First-principles data

M11 predicts that Cu2YLaS4 (P-3m1, No. 164) (+1.5% (11-20) biaxial strain) has a calculated VBM–CBM gap of 7.61 eV.